First-principles data

[PBEsol ΔSCF on r2SCAN+rVV10 geometries] bare hexagonal La2O3(0001), Cl atom (in Cl3Si; bonded to Si, and to La of the surface; one of 3 alike) of reacted SiCl4 (split into Cl3Si (on La and O) and Cl (on La)), coverage 0.83 per nm² (remark: its lab check passed, but had no case like this; other products may be lower; a little less sure, as it converged slowly): Cl 2p3/2 BE (vs. E_vac of the adsorbate-free surface, one-point calibration to experiment) = 205.24 eV
[DFT-r2SCAN] amorphous oxide of In and Ga in the atomic ratio 3:1, In atom (bonded to 6 O; to 5 O without the defect; 3.27 Å from the defect) at interstitial H (charge -1; as H on metal; nearest metals Ga at 1.6 Å, In at 2.4 Å, In at 3.1 Å, In at 3.3 Å and Ga at 3.6 Å) (remark: such values missed their lab check, which had only other elements; a learned potential made the glass; usually not the lowest form at this charge; includes a lasting rearrangement of the glass): C_Q(¹¹⁵In) = 279 MHz, quadrupole asymmetry parameter η = 0.28